{"compound": "MgCd3Zn2O6", "space_group": "No. 156", "system": "neutral zinc antisite on the cadmium site (ZnCd) (site 3 of 3), 48-atom cell", "method": "DFT-r2SCAN", "mean outward displacement of first-shell atoms from the defect site [Å]": -0.188, "largest host-atom relaxation distance [Å]": 0.283}
{"compound": "ordered Mg0.5Zn0.5O", "space_group": "No. 156", "system": "neutral zinc antisite on the magnesium site (ZnMg), 36-atom cell", "method": "DFT-PBEsol", "mean outward displacement of first-shell atoms from the defect site [Å]": 0.008, "largest host-atom relaxation distance [Å]": 0.024}
{"compound": "LiIrGa2", "space_group": "No. 139", "system": "neutral iridium vacancy (VIr), under +1.5% of biaxial strain in the (001) plane, 32-atom cell", "method": "DFT-PBEsol", "mean outward displacement of first-shell atoms from the defect site [Å]": 0.018, "largest host-atom relaxation distance [Å]": 0.041}
{"compound": "BiSbTe2", "space_group": "P3m1", "system": "neutral Bi vacancy (site 2 of 3), 36-atom cell", "method": "PBE+D3(BJ)", "mean outward displacement of first-shell atoms from the defect site [Å]": -0.034, "largest host-atom relaxation distance [Å]": 0.229}
{"compound": "L12 Fe3Ge", "system": "neutral iron vacancy (VFe), 32-atom cell", "method": "DFT-PBE", "mean outward displacement of first-shell atoms from the defect site [Å]": -0.033, "largest host-atom relaxation distance [Å]": 0.058}
{"compound": "Ge2Si", "space_group": "No. 156", "system": "neutral germanium vacancy (VGe) (next to 1 Ge and 3 Si), 24-atom cell", "method": "DFT-PBE", "mean outward displacement of first-shell atoms from the defect site [Å]": -0.647, "largest host-atom relaxation distance [Å]": 2.569}
{"compound": "TaMoN2", "space_group": "No. 164", "system": "neutral nitrogen vacancy (VN), 36-atom cell", "method": "DFT-PBE", "mean outward displacement of first-shell atoms from the defect site [Å]": 0.012, "largest host-atom relaxation distance [Å]": 0.024}
{"compound": "Al3S4", "space_group": "No. 227", "system": "neutral sulfur vacancy (VS), 56-atom cell", "method": "DFT-PBEsol", "mean outward displacement of first-shell atoms from the defect site [Å]": -0.610, "largest host-atom relaxation distance [Å]": 1.589}
{"compound": "Si3C", "space_group": "No. 115", "system": "neutral carbon vacancy (VC), 32-atom cell", "method": "DFT-PBE", "mean outward displacement of first-shell atoms from the defect site [Å]": -0.071, "largest host-atom relaxation distance [Å]": 0.329}
{"compound": "Ga2SbAs", "space_group": "P3m1", "system": "neutral As vacancy (site 1 of 3), 36-atom cell", "method": "DFT-PBE", "mean outward displacement of first-shell atoms from the defect site [Å]": -0.191, "largest host-atom relaxation distance [Å]": 0.527}
{"compound": "AlGaMgO4", "space_group": "R3m", "system": "neutral O vacancy (next to 3 Ga), 28-atom cell", "method": "DFT-PBEsol", "mean outward displacement of first-shell atoms from the defect site [Å]": -0.168, "largest host-atom relaxation distance [Å]": 0.168}
{"compound": "BiSbSeTe2", "space_group": "No. 2", "system": "neutral antimony vacancy (VSb), 30-atom cell", "method": "r2SCAN+D3(BJ)", "mean outward displacement of first-shell atoms from the defect site [Å]": 0.068, "largest host-atom relaxation distance [Å]": 0.248}
{"compound": "ScInN2", "space_group": "P4/mmm", "system": "neutral N-on-In antisite, 32-atom cell", "method": "DFT-PBEsol", "mean outward displacement of first-shell atoms from the defect site [Å]": -0.007, "largest host-atom relaxation distance [Å]": 0.466}
{"compound": "full-Heusler VFe2Sn", "system": "neutral tin antisite on the iron site (Sn_Fe), 32-atom cell", "method": "DFT-PBEsol", "remark": "not the ground state", "mean outward displacement of first-shell atoms from the defect site [Å]": 0.140, "largest host-atom relaxation distance [Å]": 0.152}
{"compound": "Ge3Si5", "space_group": "Amm2", "system": "neutral Ge vacancy (next to 1 Ge and 3 Si), 32-atom cell", "method": "DFT-PBEsol", "mean outward displacement of first-shell atoms from the defect site [Å]": -0.332, "largest host-atom relaxation distance [Å]": 0.630}
{"compound": "SnGeSb2Te5", "space_group": "Cm", "system": "neutral Sn vacancy, 36-atom cell", "method": "DFT-r2SCAN", "mean outward displacement of first-shell atoms from the defect site [Å]": 0.012, "largest host-atom relaxation distance [Å]": 0.444}